vdW-DF-C09 run on tetragonal Au3InSr4N4 (I4mm) finished: density of states within about 0.4 eV of the Fermi energy = 0.758 states/eV per atom